{"formula": "orthorhombic Nb2PtLi3", "sg": "Pmm2", "case": "lattice parameters set to Nb2PtPd3 values", "xc": "r²SCAN", "mean distance to the nearest neighbour [Å]": 2.641, "mean distance from the Li site to its 12 nearest neighbours [Å]": 2.817}
{"formula": "HfRuBr6", "sg": "P-31m", "case": "on the lattice of HfRuI6", "xc": "r2SCAN+rVV10", "mean distance to the nearest neighbour [Å]": 2.574, "mean distance from the Br site to its 2 nearest neighbours [Å]": 2.596}
{"formula": "Pd2Pb", "sg": "P63/mmc", "case": "+2% biaxial strain in the (0001) plane, other dimensions held", "xc": "r²SCAN", "mean distance to the nearest neighbour [Å]": 2.788, "shortest distance from Pd to its first shell of neighbours [Å]": 2.744, "longest distance from Pd to its first shell of neighbours [Å]": 3.098}
{"formula": "Pd5Si", "sg": "Amm2", "case": "on the lattice of Cu5Si", "xc": "r²SCAN", "mean distance to the nearest neighbour [Å]": 2.454, "mean distance from the Pd site to its 12 nearest neighbours [Å]": 2.556}
{"formula": "spinel Si3N4", "case": "+1.6% axial strain along [110] at fixed cross-section", "xc": "HSE06", "mean distance to the nearest neighbour [Å]": 1.805, "shortest distance from N to its first shell of neighbours [Å]": 1.771, "longest distance from N to its first shell of neighbours [Å]": 1.886}
{"formula": "tetragonal Ba4AsTe2I", "sg": "I4/mmm", "case": "lattice parameters set to Ba4SbTe2I values", "xc": "r²SCAN", "mean distance to the nearest neighbour [Å]": 3.413, "mean distance from the As site to its 6 nearest neighbours [Å]": 3.422}
{"formula": "ε-Ag3Sn", "sg": "Pmmn", "case": "+1.5% shear, axes [010] and [001]", "xc": "r²SCAN", "mean distance to the nearest neighbour [Å]": 2.942, "shortest distance from Ag to its first shell of neighbours [Å]": 2.934, "longest distance from Ag to its first shell of neighbours [Å]": 3.064}
{"formula": "BaCu4As2", "sg": "R-3m", "case": "+1.6% biaxial strain in the (0001) plane, other dimensions held", "xc": "r²SCAN", "mean distance to the nearest neighbour [Å]": 2.579, "shortest distance from Cu to its first shell of neighbours [Å]": 2.427, "longest distance from Cu to its first shell of neighbours [Å]": 3.123}
{"formula": "S", "sg": "P21/c", "case": "+2% biaxial strain in the (010) plane, other dimensions held", "xc": "r2SCAN+D3(BJ)", "mean distance to the nearest neighbour [Å]": 2.002, "shortest distance from S to its first shell of neighbours [Å]": 1.973, "longest distance from S to its first shell of neighbours [Å]": 2.204}
{"formula": "Ge3Bi2Te6", "sg": "R-3m", "case": "+5.4% shear strain between [1-100] and [0001]", "xc": "r2SCAN+rVV10", "mean distance to the nearest neighbour [Å]": 2.990, "shortest distance from Te to its first shell of neighbours [Å]": 2.956, "longest distance from Te to its first shell of neighbours [Å]": 3.266}
{"formula": "rhombohedral PdCu2Zn2", "sg": "R-3m", "case": "lattice parameters set to PdAu2Zn2 values", "xc": "r²SCAN", "mean distance to the nearest neighbour [Å]": 2.666, "mean distance from the Cu site to its 14 nearest neighbours [Å]": 2.900}
{"formula": "Cd5Zn2Se3Te4", "sg": "R3m", "case": "+1.12% shear strain between [1-100] and [11-20]", "xc": "r²SCAN", "mean distance to the nearest neighbour [Å]": 2.659, "shortest distance from Te to its first shell of neighbours [Å]": 2.642, "longest distance from Te to its first shell of neighbours [Å]": 2.837}
{"formula": "hexagonal TiMoMgC", "sg": "P63mc", "case": "lattice parameters set to TiMoInC values", "xc": "r²SCAN", "mean distance to the nearest neighbour [Å]": 2.312, "mean distance from the Mg site to its 12 nearest neighbours [Å]": 3.051}
{"formula": "MnCr2O8", "sg": "P-3", "case": "spins 120° spiral", "xc": "rev-vdW-DF2", "mean distance to the nearest neighbour [Å]": 1.667}
{"formula": "orthorhombic LiNi2", "sg": "Pnma", "case": "lattice parameters set to MgNi2 values", "xc": "r²SCAN", "mean distance to the nearest neighbour [Å]": 2.467, "mean distance from the Li site to its 12 nearest neighbours [Å]": 2.620}
{"formula": "orthorhombic Bi2SbS4", "sg": "Imma", "case": "+2% axial strain along [100] at fixed cross-section", "xc": "r²SCAN", "mean distance to the nearest neighbour [Å]": 2.807, "shortest distance from Bi to its first shell of neighbours [Å]": 2.787, "longest distance from Bi to its first shell of neighbours [Å]": 2.921}
{"formula": "monoclinic SrZnIn", "sg": "C2/m", "case": "lattice parameters set to CaZnIn values", "xc": "PBEsol", "mean distance to the nearest neighbour [Å]": 2.829, "mean distance from the Sr site to its 16 nearest neighbours [Å]": 3.454}
{"formula": "tetragonal Co3Pb2Al", "sg": "I4/mmm", "case": "lattice parameters set to Co3Ga2Al values", "xc": "PBEsol", "mean distance to the nearest neighbour [Å]": 2.408, "mean distance from the Pb site to its 8 nearest neighbours [Å]": 2.474}
{"formula": "orthorhombic VMnIrNi", "sg": "Pmmm", "case": "lattice parameters set to VMnIrRh values", "xc": "PBEsol", "remark": "doubtful", "mean distance to the nearest neighbour [Å]": 2.614, "mean distance from the Ni site to its 12 nearest neighbours [Å]": 2.635}
{"formula": "Sc4PdPtAl2", "sg": "Pmm2", "case": "on the lattice of Y4PdPtAl2", "xc": "r²SCAN", "mean distance to the nearest neighbour [Å]": 2.803, "mean distance from the Sc site to its 7 nearest neighbours [Å]": 3.054}
{"formula": "tetragonal ZrRu5Si4", "sg": "P4/mmm", "case": "+1.12% shear, axes [001] and [100]", "xc": "r²SCAN", "mean distance to the nearest neighbour [Å]": 2.515, "shortest distance from Zr to its first shell of neighbours [Å]": 2.857, "longest distance from Zr to its first shell of neighbours [Å]": 3.262}
{"formula": "HfSn4S4Se6", "sg": "P3m1", "case": "+2% biaxial strain in the (0001) plane, other dimensions held", "xc": "r2SCAN+D3(BJ)", "mean distance to the nearest neighbour [Å]": 2.660, "shortest distance from Se to its first shell of neighbours [Å]": 2.695, "longest distance from Se to its first shell of neighbours [Å]": 2.713}
{"formula": "Pt4Au3Sn", "sg": "I4/mmm", "case": "on the lattice of Pt4Cu3Sn", "xc": "r²SCAN", "mean distance to the nearest neighbour [Å]": 2.676, "mean distance from the Au site to its 12 nearest neighbours [Å]": 2.743}
{"formula": "monoclinic Cu2In3Bi2", "sg": "C2/m", "case": "lattice parameters set to Cu2In3Sn2 values", "xc": "r²SCAN", "mean distance to the nearest neighbour [Å]": 2.739, "mean distance from the Bi site to its 10 nearest neighbours [Å]": 3.179}
{"formula": "monoclinic Co3CuSe4S4", "sg": "C2/m", "case": "+1.5% shear, axes [010] and [100]", "xc": "r²SCAN", "mean distance to the nearest neighbour [Å]": 2.277, "shortest distance from Cu to its first shell of neighbours [Å]": 2.260, "longest distance from Cu to its first shell of neighbours [Å]": 2.261}
{"formula": "tetragonal UCd", "sg": "P4/mmm", "xc": "PBEsol", "mean distance to the nearest neighbour [Å]": 2.767, "lattice constant a [Å]": 2.767, "lattice constant c [Å]": 5.293, "mean distance from the Cd site to its 12 nearest neighbours [Å]": 3.117}
{"formula": "monoclinic Sn2SeTe", "sg": "Cm", "case": "+1% axial strain along [100] at fixed cross-section", "xc": "r2SCAN+rVV10", "mean distance to the nearest neighbour [Å]": 2.805, "shortest distance from Te to its first shell of neighbours [Å]": 2.976, "longest distance from Te to its first shell of neighbours [Å]": 3.374}
{"formula": "orthorhombic WP2", "sg": "Cmc21", "case": "+2.25% shear, axes [001] and [100]", "xc": "r²SCAN", "mean distance to the nearest neighbour [Å]": 2.259, "shortest distance from P to its first shell of neighbours [Å]": 2.152, "longest distance from P to its first shell of neighbours [Å]": 2.152}
{"formula": "hexagonal Ge2Bi2Te5", "sg": "P-3m1", "case": "ε_biax = -2.4% in the (0001) plane, all other strains zero", "xc": "r2SCAN+rVV10", "mean distance to the nearest neighbour [Å]": 2.977, "shortest distance from Bi to its first shell of neighbours [Å]": 3.020, "longest distance from Bi to its first shell of neighbours [Å]": 3.233}
{"formula": "rhombohedral Ag8In3Sn", "sg": "R3m", "case": "lattice parameters set to Cu8In3Sn values", "xc": "r²SCAN", "mean distance to the nearest neighbour [Å]": 2.635, "mean distance from the Ag site to its 6 nearest neighbours [Å]": 2.501}
{"formula": "Mn2CuC", "sg": "R-3m", "case": "on the lattice of Mn2ZnC", "xc": "r²SCAN", "mean distance to the nearest neighbour [Å]": 2.160, "mean distance from the Cu site to its 12 nearest neighbours [Å]": 2.759}
{"formula": "CsSmO2", "sg": "R-3m", "case": "on the lattice of RbSmO2", "xc": "PBEsol", "mean distance to the nearest neighbour [Å]": 2.483, "mean distance from the Cs site to its 6 nearest neighbours [Å]": 2.951}